formula & space group & case & theory & result \\
\hline
WOs2Ga & P4/mmm & - & PBEsol & volume 14 Å3/atom \\
Hf2Ir & Fd-3m & - & HISS & density of states within about 0.4 eV of the Fermi energy 0.644 states/eV per atom \\
Sc3PTe & P21/m & selenium substitutional on tellurium, 1/6 substitution & r2SCAN & a-axis lattice constant 6.403 Å; b 3.905 Å; unit-cell parameter c 8.640 Å; mean distance between the dopant and its 8 nearest neighbours 2.986 Å; atomic volume change ΔΩ/Ω0 -1.225 % \\
Zr2Ti3Si4 & P21/c & - & HSE06 & calculated electronic band gap 0.0 eV \\